Simulation summary

At the rev-vdW-DF2 level, the band of the Hf-O stretch of OH bonded to Hf (the higher in wavenumber of 2 such; one mode per cell) at the reacting site after the step O-HfCl2(OH)* + H2O → O-HfCl(OH)2* + HCl (earlier: HfCl4 binds at O-H and loses Cl as HCl, then H2O replaces the grafted group's Cl with OH, releasing HCl) on α-cristobalite SiO₂(101) surface with 4.9 single silanol groups per nm² (simulation cell of 1.6 nm²) (remark: not checked against measurements; the product may have lower forms; less sure, as it couples to atoms that were held) shows an IIR per cell (E ⊥ surface) of 25 km/mol.
According to r2SCAN on r2SCAN+rVV10 geometries, an F atom (bonded to W) of intact adsorbed WF6 on bare Co(0001) (coverage 1.19 per nm²) (remark: partly dissociated, with a bond stretched by over 18%) has a ground-state q_Bader(F) of -0.57 e, a Bader charge of F with the core hole (hole charge included) of 0.03 e and a change in adsorbate Bader electron population from the ground state to the core-hole state (overestimates electron transfer) of 0.91.
According to hybrid DFT (HSE06), O_i near the a-HfO₂/a-InGa₃Zn₂O₈ interface (1.1 Å into the amorphous InGa3Zn2O8 from interface 1, bonded to 1 Hf + 1 O at charge +2, bonded to 1 Ga + 1 Hf + 1 In at charge -2, Fermi level at the VBM of amorphous InGa3Zn2O8, against O2 molecules) (remark: one site in one model; not checked against measurements) has a defect formation energy in charge state +2 of -1.84 eV, a defect formation energy in charge state +1 of -0.49 eV and a defect formation energy in charge state 0 of 0.92 eV.
According to G0W0@ωB97X-D3(BJ)//ωB97X-D3(BJ), gaseous Si(CH2Ph)(OMe)3 (name: (benzyl)trimethoxysilane) has an ionization energy of occupied level 1, counted from the highest, degenerate levels grouped of 8.6 eV, an ionization energy of occupied level 2, counted from the highest, degenerate levels grouped of 9.1 eV, an ionization energy of occupied level 3, counted from the highest, degenerate levels grouped of 10.7 eV, an ionization energy of occupied level 4, counted from the highest, degenerate levels grouped of 11.0 eV, an ionization energy of occupied level 5, counted from the highest, degenerate levels grouped of 11.5 eV and an ionization energy of occupied level 6, counted from the highest, degenerate levels grouped of 12.0 eV.
According to HSE06 on r2SCAN geometries, an In atom (bonded to 5 O at 2.08 to 2.30 Å) in a-In–Ga–Zn–O with cation ratio In:Ga:Zn = 3:1:1 (quenched structure 5, no defects) (remark: such values missed their lab check, which had only other elements; a learned potential made the glass) has a C_Q(¹¹⁵In) of -164 MHz.
At the r2SCAN+rVV10 level, dicobalt hexacarbonyl tert-butylacetylene adsorbed on bare RuAl(110) (intact molecule, surface coverage 1.00 nm^-2) (remark: this method missed its lab check; partly dissociated, with a bond stretched by over 18%; at best metastable, as a reacted form is lower in r2SCAN+rVV10) shows a ΔE_ads (negative means binding) of -6.48 eV.
According to DFT (r2SCAN), an O atom (bonded to 4 Zn at 1.92 to 2.00 Å) in amorphous indium zinc oxide with an atomic In:Zn ratio of 1:2 (quenched structure 3, no defects) (remark: such values missed their lab check; a learned potential made the glass) has a ¹⁷O NMR quadrupolar coupling parameter C_Q of 0.61 MHz and an asymmetry parameter of the nuclear quadrupole interaction of 0.88.
At the transition-state theory with Eckart tunneling on PW6B95-D3(BJ)//ωB97X-D3(BJ) level, gas-phase silyl group transfer between SiF₄ and Si₂Cl₆ producing SiCl₃SiF₃ and SiCl₃F (remark: not checked against measurements) shows a log10(k∞/cm³ molecule⁻¹ s⁻¹) at 100 °C of -54.9, a log10(k∞/cm³ molecule⁻¹ s⁻¹) at 200 °C of -46.3, a log10(k∞/cm³ molecule⁻¹ s⁻¹) at 300 °C of -40.7 and a log10(k∞/cm³ molecule⁻¹ s⁻¹) at 400 °C of -36.7.
At the ωB97X-D3(BJ) level, the gas-phase ligand exchange via proton transfer WCl₆ + CH₃C(O)OH → W(CH₃C(O)O)Cl₅ + HCl shows a singlet TS entropy relative to isolated reactants (T = 298 K, p = 1 bar) of -172.2 J/(mol K) and a ZPE correction to the singlet barrier height measured from the isolated reactants of -6.6 kJ/mol.
According to LDA on r2SCAN+rVV10 geometries, a ferroelectric Pca2_1 HfO₂(001) film sandwiched between Ti-terminated TiN(111) electrodes under short-circuit conditions (8 cation planes thick, rock-salt TiN strained to fit the film, abrupt single-domain model, polarization counted from cubic fluorite, with 1/2 O added and 1/2 H added for each outermost cation at its top interface, polarized toward the top interface) (remark: not checked against measurements) has a ΔΦBn (top interface, vs. stoichiometric interface) of -0.06 eV.
At the ωB97X-D3(BJ) level, gas-phase SiH₂Cl₂ activation by Pt(CH₃)₂(CO) through oxidative addition to yield Pt(SiH₂Cl)(CH₃)₂Cl(CO) shows a singlet TS entropy relative to isolated reactants (T = 298 K, p = 1 bar) of -191.2 J/(mol K) and a ZPE correction to the singlet barrier height measured from the isolated reactants of 6.3 kJ/mol.
According to rev-vdW-DF2//r2SCAN+rVV10, the reaction O(surface) + F2(g) → 2 F(surface) + 1/2 O2(g) on (101) face of fluorinated anatase TiO₂ (terminal F: 5.2 per nm², bridging F: 5.2 per nm²) after 2.6 O per nm² were each replaced by 2 F atoms (cell area 1.16 nm²) (remark: not checked against measurements; a rebuilt layer, which a real surface needn't reach) has a cumulative average reaction energy up to this coverage, starting from zero of -3.68 eV.